MgPb7Se8 [C2/m, no. 12] was studied in r2SCAN meta-GGA, where its lattice parameter a equals 28.23 Å, its lattice parameter b equals 4.305 Å, its c lattice constant equals 7.508 Å, its crystal density equals 7.692 g/cm³, its average distance from each atom to its closest neighbor equals 2.960 Å and its conventional unit-cell parameter β equals 94.74 deg.
Within DFT (PBEsol), the neutral H interstitial (H(i)) in Ti2Si [P31m, no. 157] (27-atom supercell) is found to have a N(E) within ~0.4 eV of E_F of 0.638 states/eV per atom.
Within mBEEF, a neutral Rh vacancy (VRh) in RhAg2In [P4/mmm, no. 123] (32-atom supercell, elemental reference states) (remark: doubtful: it includes the strain energy of another functional's geometry) is found to have a formation energy of 0.6 eV.
A substitutional Cd impurity (CdMn) (site 3 of 4) in Mn (manganese) [I-43m, no. 217] (substitution level 1/29) was studied in OFR2 (remark: doubtful: it includes the strain energy of another functional's geometry), where its substitution energy E_sub equals 2.8 eV.
Nb2WVS8 [Pmm2] was studied in HSE06+D3(BJ), where its N(E) within ~0.4 eV of E_F equals 0.139 states/eV per atom and its maximum site-projected spin moment equals 1.414 μB.
Within DFT (PBEsol), CaLaPd4Ge2 [P-6m2, no. 187] is found to have a cell volume per atom of 19 Å³/atom.
Within DFT (PBEsol), a neutral Cu vacancy (VCu) in IrCuB [Fdd2, no. 43] (24-atom supercell) is found to have a N(E) within ~0.4 eV of E_F of 0.248 states/eV per atom.
Ta substituting for Sr in Sr2Pd3 [C2/c] (1 in 12) was studied in DFT (PBEsol), where its N(E) within ~0.4 eV of E_F equals 0.425 states/eV per atom.